Computed values

With PBEsol, we obtain for a W-on-Mo substitution in Mo2Ru3Ni (space group #187) (12.5% W) a density of states within about 0.4 eV of the Fermi energy of 1.159 states/eV per atom, a spin polarization near the Fermi level of -5.01 % and a maximum site-projected spin moment of 0.247 Bohr magnetons.

With PBEsol, we obtain for a neutral Tl vacancy in Rb2KTlI4 (space group P2/m) (32-atom cell) a computed maximum gap around the Fermi energy of 3.357 eV and a computed energy separation between the highest filled and lowest empty states of 0.000 eV.

With PBEsol, we obtain for a (10-10)-oriented surface of Mg4IrRh3 (space group #166) (6.3 Å film) a work function φ of 4.24 eV.

Calculations on a Mg-on-Pt substitution in PtCoO2 delafossite (1 in 7) with r²SCAN yield an energy of substitution of -2.66 eV.